formula	space group	system	functional	remark	result	experiment
beta-NaFeO2-type ZnGeN2	-	(010) surface plane, slab thickness = 9.7 Å	DFT-PBEsol	doubtful: it includes the strain energy of another functional's geometry	surface formation energy 1.8 J/m²	-
monoclinic Al4GeO8	C2/m	(001) surface plane, slab thickness = 22.7 Å	DFT-PBE	doubtful: it includes the strain energy of another functional's geometry	surface formation energy 1.7 J/m²	-
orthorhombic Sb2Se3	Pnma	two-dimensional structure, N = 2 layers	PBE+D4	-	conduction band minimum below the vacuum level 4.2 eV	Sb2Se3 (Pnma): electron affinity = 4.15 eV
MoReS4	Cc	sheet, 2 layers	DFT (LDA)	-	E_vac − EF 4.5 eV	-
trigonal Se	P3121	-	DFT (r2SCAN)	-	computed maximum gap around the Fermi energy 0.622 eV; computed energy gap between occupied and unoccupied states 0.622 eV	band gap = 1.8 eV (298 K)
cubic Cu3Ni	Pm-3m	Mn incorporated on the Cu sublattice, Mn doping level: 16.7%	DFT-PBE	-	DOS near EF (about ±0.4 eV) 0.394 states/eV per atom; spin polarization near EF -4.51 %; net spin magnetic moment per cell 4.477 μ_B; maximum site-projected spin moment 3.396 μ_B	-
rhombohedral Mg2SSe	R-3m	(11-20) surface plane, slab thickness = 5.6 Å	DFT-PBEsol	-	surface formation energy 1.0 J/m²	-
Si	Ia-3	(001) surface, 13.3 Å film, hydrogen-capped	HSE03	-	ionization potential 4.5 eV	-
orthorhombic Pd5PtGe3	Amm2	(010) surface plane, slab thickness = 11.5 Å	DFT-PBEsol	-	E_vac − EF 4.8 eV	-
GeSnSSe	R3m	neutral Ge vacancy, 28-atom cell, from the pure elements	MACE-MPA-0 (machine-learned potential)	-	energy of formation 0.2 eV	-
Y2ZnS4	Fd-3m	neutral S vacancy, 28-atom cell, from the pure elements	MACE-MPA-0 (machine-learned potential)	-	energy of formation 3.9 eV	-
cubic AlN	Fm-3m	-	hybrid DFT (HSE06)	-	computed band gap Eg 6.0 eV	AlN (wurtzite, P63mc): band gap = 6.2 eV (300 K, direct)
CaFeCoP2	I-4m2	(100) surface, 7.6 Å film	PBE+D2	doubtful: it includes the strain energy of another functional's geometry	surface formation energy 2.0 J/m²	-
trigonal VMoSTe3	P3m1	-	rVV10	-	a 3.515 angstrom; c-axis length 13.60 angstrom	-
rhombohedral MgAg	R-3m	(10-10) surface plane, slab thickness = 5.2 Å	DFT-PBEsol	doubtful	DOS near EF (about ±0.2 eV) 0.430 states/eV per atom	-
tetragonal rutile VO2	-	(100) surface plane, slab thickness = 11.3 Å	vdW-DF2	-	total magnetic moment per atom 0.3 μB/atom	-